Simulation summary

Formula & Symmetry & System & Method & Result & experiment \\
\hline
monoclinic Na$_{15}$Sn$_{4}$ReO$_{18}$F$_{2}$ & P2, #3 & - & r²SCAN+rVV10 & magnetic moment per atom 0.00 Bohr magnetons per atom & - \\
orthorhombic HBO$_{2}$ & Pca2$_{1}$, #29 & - & r2SCAN & shear modulus 91 GPa; Young's modulus (Y) 197 GPa & - \\
orthorhombic AgInSe$_{2}$ & Pna2$_{1}$, #33 & - & r²SCAN+rVV10 & K$_{0}$ 53 GPa & AgInSe2 (chalcopyrite, I-42d): bulk modulus = 42 GPa \\
BaFe2TeO6 & Cmc21 & - & r2SCAN & density ρ 5.94 g/cc; energy relative to competing phases 71 meV atom⁻¹; cohesive energy (E$_{coh}$) 4.89 eV atom⁻¹ & - \\
orthorhombic Ga$_{7}$Ge$_{2}$ & Fmm2, #42 & - & r2SCAN & formation energy 0.04 eV atom⁻¹ & - \\
monoclinic GeO$_{2}$ & C2/m, #12 & - & HSE06 & formation energy -1.67 eV atom⁻¹ & GeO2 (phase not stated): formation enthalpy = -580 kJ/mol (298 K) \\
cubic TiCr$_{2}$Ga & Fm$\bar{3}$m, #225 & double counting: fixed, bands: pbesol, kelvin: 600 & PBEsol+DMFT at 600 K with a fixed double counting, paramagnetic & gap in the paramagnetic DMFT spectral function 0.0 eV; largest screened local moment along one axis from paramagnetic DMFT 1.99 Bohr magnetons; largest single-axis instantaneous local moment from dynamical mean-field theory 2.75 Bohr magnetons & - \\
Sc2IrO6 & P321 & - & r2SCAN & K$_{0}$ 172 GPa & - \\
Li8RhS6 & R-3 & double counting: fixed, bands: r2scan, kelvin: 600 & r²SCAN+DMFT at 600 K with a fixed double counting & minimum of the magnetic-ion character at the VBM and at the CBM (DMFT, 0 if gapless or if the gap is set by a wide band) 0.00 % & - \\
monoclinic In$_{2}$MoO$_{6}$ & P2/c, #13 & - & r2SCAN & calculated band gap E$_{g}$ 2.18 eV & - \\
monoclinic BiNbO$_{5}$ & P2, #3 & - & r²SCAN+rVV10 & density ρ 6.22 g/cc; energy relative to competing phases 38 meV atom⁻¹; cohesive energy (E$_{coh}$) 5.36 eV atom⁻¹ & - \\
triclinic BaSr$_{5}$As$_{3}$ & P$\bar{1}$, #2 & - & r2SCAN & magnetic moment per atom 0.00 Bohr magnetons per atom & - \\